Computed values

[r2SCAN+rVV10] initially bare anatase TiO2(101), after adsorbing 0.9 HCl per nm², 1.16 nm² cell (remark: from a provisional projection): mean ICOHP of the intact Ti–O back bonds before modification, for surface Ti bonded to 1 Cl of the added atoms = -4.78 eV, mean ICOHP of remaining titanium–oxygen back bonds after the modification at surface Ti attached to 1 added Cl = -3.95 eV
[r2SCAN+rVV10] initially clean amorphous HfO2 after adsorption of 5.0 HBr/nm², surface area of 1.20 nm² per cell (remark: a rebuilt layer, which a real surface needn't reach; from a provisional projection; one patch of a glass that a learned potential made): mean ICOHP of the intact Hf–O back bonds before modification, for surface Hf bonded to 1 Br of the added atoms = -4.93 eV, mean ICOHP of remaining hafnium–oxygen back bonds after the modification at surface Hf attached to 1 added Br = -4.65 eV
[r2SCAN+rVV10] initially bare α-Al2O3(0001) slab carrying 2.9 adsorbed HCl per nm², surface area of 1.37 nm² per cell (remark: from a provisional projection): mean ICOHP of the intact Al–O back bonds before modification, for surface Al bonded to 1 Cl of the added atoms = -6.94 eV, mean ICOHP of remaining aluminum–oxygen back bonds after the modification at surface Al attached to 1 added Cl = -5.58 eV
[r2SCAN+rVV10] initially bare MgO(100) surface at HF coverage of 2.8 nm⁻², surface area of 1.41 nm² per cell (remark: a rebuilt layer, which a real surface needn't reach; from a provisional projection): bond-averaged ICOHP before surface treatment for the retained back bonds to oxygen of a raised surface magnesium atom binding 4 added F = -1.41 eV, ICOHP_avg of retained Mg–O back bonds following the modification step (lifted surface Mg coordinated by 4 introduced F) = -1.65 eV